First-principles data

When Ti3VFe4Co4Si4 (No. 225) is calculated with DFT-r2SCAN, the E_form is -0.54 eV/atom.
We ran DFT-r2SCAN on SrRu2SiBi2 (No. 99) and found that its E_form is -0.26 eV/atom.